Computed values

We ran r2SCAN+U on orthorhombic MgFeTi4O10 in Amm2, #38 and found that its first-order pressure coefficient of the electronic gap is -5.1 meV/GPa, its calculated bandgap volume deformation potential αV is 0.91 eV, its calculated direct-gap volume deformation potential aV is 0.78 eV, its relative change in magnetic moment per unit volumetric strain, (dM/M)/(dV/V) is 0.00 and its incompressibility K is 179 GPa.
When monoclinic K2Ti2O5 (potassium dititanate) in C2/m, #12 is calculated with DFT-HSE06, the calculated electronic band gap is 5.05 eV.